At the r2SCAN level, a tetragonal ditantalum silicide(101) slab (space group I4/mcm) (thickness t = 7.9 Å) shows a density of states within about 0.2 eV of the Fermi level of 0.730 states/eV per atom. At the PBE level, a CsCl-type CoBe(110) slab (thickness t = 5.5 Å) shows a density of states within about 0.2 eV of the Fermi level of 1.102 states/eV per atom, a spin polarisation near the Fermi level of -57.98 % and a largest spin moment on one atom of 0.899 μB. According to r2SCAN, tetragonal In$_{2}$AuNi$_{3}$ (space group I4mm) has a density of states within about 0.2 eV of the Fermi level of 0.624 states/eV per atom. At the PBEsol level, a (001)-cut slab of manganese(II) selenide (about 10 Å thick, with iron in place of the outermost manganese) shows a density of states within about 0.2 eV of the Fermi level of 1.149 states/eV per atom, a spin polarisation near the Fermi level of -50.28 % and a largest spin moment on one atom of 3.518 μB. According to PBEsol, a tetragonal NiCoHfSi$_{2}$(100) slab (space group I$\bar{4}$m2) (thickness t = 5.5 Å) has a density of states within about 0.2 eV of the Fermi level of 0.985 states/eV per atom. According to r2SCAN, trigonal HfTi$_{2}$CN$_{2}$ (space group P$\bar{3}$m1) has a density of states within about 0.2 eV of the Fermi level of 0.314 states/eV per atom. According to PBEsol, PtNiGeSi (space group Pmn21) has a density of states within about 0.2 eV of the Fermi level of 0.291 states/eV per atom. According to r2SCAN, a hexagonal SnCu$_{3}$(0001) slab (space group P6$_{3}$/mmc) (thickness t = 6.4 Å) has a density of states within about 0.2 eV of the Fermi level of 0.385 states/eV per atom. At the PBEsol level, orthorhombic CrTiO$_{4}$ (space group Cmmm) shows a density of states within about 0.2 eV of the Fermi level of 0.303 states/eV per atom, a spin polarisation near the Fermi level of 100 % and a largest spin moment on one atom of 1.685 μB. According to r2SCAN, a B20 manganese monosilicide(001) slab (thickness t = 8.9 Å) has a density of states within about 0.2 eV of the Fermi level of 0.557 states/eV per atom, a spin polarisation near the Fermi level of 8.33 % and a largest spin moment on one atom of 3.202 μB. According to WC, a B2 AuLu(110) slab (thickness t = 14.8 Å) (remark: doubtful) has a density of states within about 0.2 eV of the Fermi level of 0.667 states/eV per atom. At the PBE level, a B27 titanium monosilicide(001) slab (thickness t = 7.5 Å) shows a density of states within about 0.2 eV of the Fermi level of 1.078 states/eV per atom. According to PBE, an orthorhombic NiCoSi$_{2}$(110) slab (space group Pmm2) (thickness t = 4.3 Å) has a density of states within about 0.2 eV of the Fermi level of 0.744 states/eV per atom and a largest spin moment on one atom of 0.000 μB. At the r2SCAN level, an AuCu3-type Sn$_{3}$Y(111) slab (thickness t = 13.4 Å) (remark: doubtful) shows a density of states within about 0.2 eV of the Fermi level of 0.487 states/eV per atom. At the LDA level, orthorhombic V$_{3}$Si$_{4}$As$_{2}$ (space group C222) shows a density of states within about 0.2 eV of the Fermi level of 0.396 states/eV per atom. At the r²SCAN+rVV10 level, hexagonal PtRu (space group P$\bar{6}$m2) shows a density of states within about 0.2 eV of the Fermi level of 1.343 states/eV per atom and a mean Fermi velocity of 3.648 10⁵ m/s.